Calculated properties

r2SCAN+rVV10//rev-vdW-DF2 run on elementary step AlH(CH3)2* → Al(CH3)2* + H* on the Al/Ni-terminated NiAl(110) surface precovered by 2.4 acac nm⁻², 1.64 nm² cell, acac: acetylacetonate (remark: the same calculation in rev-vdW-DF2 missed its lab check on clean surfaces' barriers; an adsorbed state may be short-lived) finished: activation barrier relative to the adsorbed reactant = 0.02 eV
optB88-vdW//rev-vdW-DF2 run on reaction cyclo[C(CH3)(Si)CHCHCHCH]* → (MeCp)* + Si* on Si-terminated HfSi(210) (axes b < c < a) (remark: the same calculation in rev-vdW-DF2 missed its lab check; the barrier may be too low, as DFT didn't follow the whole path) finished: activation barrier relative to the adsorbed reactant = 0.27 eV